Computed values

formula & functional & remark & d$_{TS}$(Pt-F), breaking bond [angstrom] & r(F···H) of the newly forming bond in the transition structure [angstrom] & TS imaginary mode frequency with a frozen slab (absolute value) [cm^-1] & q$_{ads}$(TS), net Bader charge [e] & ΔZPE‡ (forward) [eV] \\
\hline
step PtF* + H* ⟶ HF* + Pt* on the Pt(111) slab & rev-vdW-DF2 & the saddle is only one stage's, and another may be higher; DFT didn't follow the whole path & 2.07 & 1.43 & 372 & 0.00 & -0.01 \\